With r2SCAN, we obtain for a (111) slab of Ca3MnN3 (Cmcm) (Ca-terminated, with Ca and N beneath) a vertical relaxation of surface calcium (negative towards the centre of the slab) of -0.16 Å.